Calculated properties

We ran HSE06 hybrid DFT on UBr3Cl (C2/m, monoclinic) and found that its calculated least direct gap is 2.67 eV.